DFT results

We ran r²SCAN+rVV10 on a Ga atom (in C2H5Ga; bonded to C, and to 3 O of the surface) of the adsorbed product of the step O-H* + O-GaEt2* → (O)2GaEt* + C2H6 (earlier: GaEt3 binds at O-H and loses Et as C2H6) on InGaZnO4 (amorphous, 6.9 surface OH per nm²) (surface coverage 0.86 nm⁻²) (remark: one small patch, and a learned potential made the glass; the surface is metastable, as it has a lower form; the product may have lower forms) and found that its bond length Ga-C is 1.94 Å, its shortest bond length Ga-O (to the surface) is 1.89 Å, its longest bond length Ga-O (to the surface) is 1.94 Å and its height above the adsorbate-free surface's top heavy atom is -0.5 Å.